Simulation summary

Formula, Case, Method, Remark, Result
bare Co(0001), "C atom (bonded to 3 H and Si; one of 3 alike) of intact adsorbed SiMe3(NMe2), coverage 1.19 per nm²", r2SCAN ΔSCF on r2SCAN+rVV10 geometries, not checked against measurements; the hole is probably overscreened in this small cell, "shift in carbon 1s binding energy, after adding the work function of the surface without adsorbate, from that of C bonded to 3 H and one Si in N,N-dimethyltrimethylsilylamine vapour -0.62 eV; final-state contribution to the C 1s core-level shift relative to C bonded to 3 H and Si in gas-phase SiMe3(NMe2) (work function of the adsorbate-free surface added) -2.11 eV"
"bare NiSi(010), in the setting Pnma, whose b is the shortest axis", "C atom (in C8H13Pt; bonded to H, 2 C and Pt; one of 4 alike) of reacted Pt(MeCp)Me3 (split into C8H13Pt (on Si) and CH3 (on Si)), coverage 0.89 per nm²", r2SCAN ΔSCF on r2SCAN+rVV10 geometries, "not checked against measurements; the thin slab distorts; the surface is metastable, as it has a lower form; other products may be lower; the hole is probably overscreened in this small cell; a charge-transfer final state, so the main line may lie higher", "core-level C 1s binding-energy shift (relative to C bonded to H, 2 C and Pt in gaseous Pt(MeCp)Me3, 1.43, 1.43 and 2.33 Å from its heavy neighbours, after adding the adsorbate-free surface's work function) -0.58 eV; final-state (screening) part of the C 1s shift (relative to C bonded to H, 2 C and Pt in gaseous Pt(MeCp)Me3, 1.43, 1.43 and 2.33 Å from its heavy neighbours, after adding the adsorbate-free surface's work function) -1.72 eV"
clean monoclinic HfO2(-111) surface, "C atom (in C4F5; bonded to 2 C and F) of reacted hexafluorobutadiene (split into C4F5 (on Hf and O) and F (on Hf)), surface coverage 0.76 nm⁻²", r2SCAN ΔSCF on r2SCAN+rVV10 geometries, "not checked against measurements; other products may be lower; less sure, as electrons probably drifted into a level that the hole pulls down", core-level C 1s binding-energy shift (relative to C bonded to 2 C and F in gaseous C4F6) -0.87 eV; final-state (screening) part of the C 1s shift (relative to C bonded to 2 C and F in gaseous C4F6) -1.35 eV
atomistic model 2 of SiO2 on the basal planes of 4H-SiC, C atom (bonded to 3 Si at 1.78 to 1.79 Å; 0.0 Å from the defect's centre; 0.8 Å into the 4H-SiC from the interface at the C face (000-1) of 4H-SiC) at a C dangling bond (backed by three Si) (charge -1; 0.8 Å into the 4H-SiC from the interface at the C face (000-1) of 4H-SiC) in a stack, PBEsol ΔSCF on HSE06 geometries, atoms' shifts narrowly missed their lab check; one small model of the interface, shift in the carbon 1s core-electron binding energy from its mean inside the pristine 4H-SiC -2.03 eV; ΔE_init(C 1s) relative to the mean binding energy inside defect-free 4H-SiC -1.98 eV; C 1s final-state shift with respect to the mean line in the interior of pristine 4H-SiC -0.05 eV
am-SiO2 with a surface concentration of 4.1 Si-CH3 moieties per nm², "C atom (in a molecule with no bond to the surface; bonded to 3 C and Hf; one of 2 alike) of intact adsorbed Hf(MeCp)2Me(OMe), surface coverage 0.69 nm⁻²", HSE06 ΔSCF on r2SCAN+rVV10 geometries, "not checked against measurements; one small patch, and a learned potential made the glass", core-level C 1s binding-energy shift (relative to C bonded to 3 C and Hf in gaseous Hf(MeCp)2Me(OMe)) -0.90 eV
"Mo(110), with half a layer of O in threefold hollows (2×1)", "C atom (in C6H15O3Si; bonded to 3 H and C; one of 3 alike) of reacted Si(OEt)4 (split into C6H15O3Si (on Mo and O) and C2H5O (on Mo)), coverage 0.89 per nm²", RPBE ΔSCF on r2SCAN+rVV10 geometries, "not checked against measurements; other products may be lower; the hole is probably overscreened in this small cell; a charge-transfer final state, so the main line may lie higher", "core-level C 1s binding-energy shift (relative to C bonded to 3 H and C in gaseous Si(OEt)4, after adding the adsorbate-free surface's work function) 0.25 eV"
bare TiN(100) surface, "C atom (in C3H5O2; bonded to 2 H and 2 C) of reacted EtCOOH (split into C3H5O2 (on Ti) and H (on Ti)), surface coverage 0.86 nm⁻²", PBEsol ΔSCF on r2SCAN+rVV10 geometries, "not checked against measurements; other products may be lower; the hole is probably overscreened in this small cell; a charge-transfer final state, so the main line may lie higher", "core-level C 1s binding-energy shift (relative to C bonded to 2 H and 2 C in gaseous EtCOOH, after adding the adsorbate-free surface's work function) -2.45 eV"
clean (111) surface of iridium, "C atom (in C2H6N; bonded to 3 H and N; one of 2 alike) of reacted ZrCp(NMe2)3 (split into C9H17N2Zr (on Ir) and C2H6N (on Ir)), surface coverage 0.98 nm⁻²", RPBE ΔSCF on r2SCAN+rVV10 geometries, not checked against measurements; other products may be lower, C 1s XPS chemical shift vs. C bonded to 3 H and N in gas-phase CpZr[N(CH3)2]3 (adsorbate-free surface work function added) -0.17 eV